{"formula": "MnO5Ta", "sg": "Pnma, no. 62", "xc": "r2SCAN+U shifted to the HSE06 gap", "direct absorption onset at α = 1 μm⁻¹ [eV]": 2.95, "computed E_onset − Eg [eV]": 0.09, "direct absorption onset at α = 10 μm⁻¹ [eV]": 3.09, "coefficient of direct absorption for 589 nm light [per μm]": 0.00, "limiting efficiency of a 0.5-micrometre-thick solar cell based on the direct absorption spectrum [%]": 5.2}
{"formula": "Cl4CsP", "sg": "C2/m, no. 12", "xc": "r2SCAN+rVV10 shifted to the HSE06 gap", "direct absorption onset at α = 1 μm⁻¹ [eV]": 4.61, "computed E_onset − Eg [eV]": 0.14, "direct absorption onset at α = 10 μm⁻¹ [eV]": 4.67, "coefficient of direct absorption for 589 nm light [per μm]": 0.00, "limiting efficiency of a 0.5-micrometre-thick solar cell based on the direct absorption spectrum [%]": 0.0}
{"formula": "AuCl3Rb4", "sg": "Cmmm, no. 65", "xc": "r2SCAN+rVV10 shifted to the HSE06 gap", "direct absorption onset at α = 1 μm⁻¹ [eV]": 3.98, "computed E_onset − Eg [eV]": 0.00, "direct absorption onset at α = 10 μm⁻¹ [eV]": 4.04, "coefficient of direct absorption for 589 nm light [per μm]": 0.00, "limiting efficiency of a 0.5-micrometre-thick solar cell based on the direct absorption spectrum [%]": 0.0}
{"formula": "C10H8AgCuN5O8", "sg": "P-1, no. 2", "xc": "r2SCAN+rVV10 shifted to the HSE06 gap", "direct absorption onset at α = 1 μm⁻¹ [eV]": 3.32, "computed E_onset − Eg [eV]": 0.34, "direct absorption onset at α = 10 μm⁻¹ [eV]": 4.82, "coefficient of direct absorption for 589 nm light [per μm]": 0.00, "limiting efficiency of a 0.5-micrometre-thick solar cell based on the direct absorption spectrum [%]": 2.3}
{"formula": "aragonite CaCO3", "sg": "Pnma", "xc": "r2SCAN shifted to the HSE06 gap", "direct absorption onset at α = 1 μm⁻¹ [eV]": 6.97, "computed E_onset − Eg [eV]": 0.76, "direct absorption onset at α = 10 μm⁻¹ [eV]": 8.32, "coefficient of direct absorption for 589 nm light [per μm]": 0.00, "limiting efficiency of a 0.5-micrometre-thick solar cell based on the direct absorption spectrum [%]": 0.0}
{"formula": "Br2HfI4Tl2", "sg": "C2/m, no. 12", "xc": "r2SCAN+rVV10 shifted to the HSE06 gap", "direct absorption onset at α = 1 μm⁻¹ [eV]": 3.21, "computed E_onset − Eg [eV]": 0.26, "direct absorption onset at α = 10 μm⁻¹ [eV]": 3.42, "coefficient of direct absorption for 589 nm light [per μm]": 0.00, "limiting efficiency of a 0.5-micrometre-thick solar cell based on the direct absorption spectrum [%]": 3.1}
{"formula": "Al2BiLaO6", "sg": "Imm2, no. 44", "xc": "r2SCAN shifted to the HSE06 gap", "direct absorption onset at α = 1 μm⁻¹ [eV]": 5.07, "computed E_onset − Eg [eV]": 0.37, "direct absorption onset at α = 10 μm⁻¹ [eV]": 5.34, "coefficient of direct absorption for 589 nm light [per μm]": 0.00, "limiting efficiency of a 0.5-micrometre-thick solar cell based on the direct absorption spectrum [%]": 0.0}
{"formula": "Br2HPu", "sg": "P63/mmc, no. 194", "xc": "r2SCAN+rVV10 shifted to the HSE06 gap", "direct absorption onset at α = 1 μm⁻¹ [eV]": 3.15, "computed E_onset − Eg [eV]": 0.00, "direct absorption onset at α = 10 μm⁻¹ [eV]": 3.22, "coefficient of direct absorption for 589 nm light [per μm]": 0.00, "limiting efficiency of a 0.5-micrometre-thick solar cell based on the direct absorption spectrum [%]": 2.5}
{"formula": "Ba2BrH3", "sg": "P-3m1, no. 164", "xc": "r2SCAN shifted to the HSE06 gap", "direct absorption onset at α = 1 μm⁻¹ [eV]": 3.52, "computed E_onset − Eg [eV]": 0.42, "direct absorption onset at α = 10 μm⁻¹ [eV]": 3.81, "coefficient of direct absorption for 589 nm light [per μm]": 0.00, "limiting efficiency of a 0.5-micrometre-thick solar cell based on the direct absorption spectrum [%]": 1.1}
{"formula": "La2MoO6", "sg": "I-42m, no. 121", "xc": "r2SCAN shifted to the HSE06 gap", "direct absorption onset at α = 1 μm⁻¹ [eV]": 5.22, "computed E_onset − Eg [eV]": 0.21, "direct absorption onset at α = 10 μm⁻¹ [eV]": 5.60, "coefficient of direct absorption for 589 nm light [per μm]": 0.00, "limiting efficiency of a 0.5-micrometre-thick solar cell based on the direct absorption spectrum [%]": 0.0}
{"formula": "tetrafluoroethylene", "sg": "P21/c, no. 14", "xc": "r2SCAN+rVV10 shifted to the HSE06 gap", "direct absorption onset at α = 1 μm⁻¹ [eV]": 6.96, "computed E_onset − Eg [eV]": 0.33, "direct absorption onset at α = 10 μm⁻¹ [eV]": 7.07, "coefficient of direct absorption for 589 nm light [per μm]": 0.00, "limiting efficiency of a 0.5-micrometre-thick solar cell based on the direct absorption spectrum [%]": 0.0}
{"formula": "C9H16B10N2", "sg": "P-1, no. 2", "xc": "r2SCAN+rVV10 shifted to the HSE06 gap", "direct absorption onset at α = 1 μm⁻¹ [eV]": 4.82, "computed E_onset − Eg [eV]": 0.05, "direct absorption onset at α = 10 μm⁻¹ [eV]": 4.87, "coefficient of direct absorption for 589 nm light [per μm]": 0.00, "limiting efficiency of a 0.5-micrometre-thick solar cell based on the direct absorption spectrum [%]": 0.0}